vacuum-separated HfO2 (112) slab containing 8 cation planes and constructed from the tetragonal structure (space group P42/nmc), 1 O replaced with 1 NH per face per 36 Å² surface unit cell, indices based on a 3.6 × 3.6 × 5.2 Å unit cell
functional: HSE06 on r2SCAN+rVV10 geometries
remark: not checked against measurements; it may have no barrier to the lower form; sensitive to the arrangement of H; only metastable; the k-mesh can miss a band edge
ionisation energy (mean of both faces): 6.25 eV
electron affinity (mean of both faces): 1.73 eV
calculated band gap (counting any surface states): 4.52 eV

a free-standing (001) film of 8 cation layers cut from tetragonal (P42/nmc) Hf0.5Zr0.5O2, indexed on a 3.6 × 3.6 × 5.2 Å cell, Hf and Zr in alternate planes, bare
functional: one-shot HSE06 on r2SCAN+rVV10 orbitals and geometries
remark: not checked against measurements; the k-mesh can miss a band edge
ionisation energy (mean of both faces): 8.39 eV
electron affinity (mean of both faces): 3.08 eV
calculated band gap (counting any surface states): 5.31 eV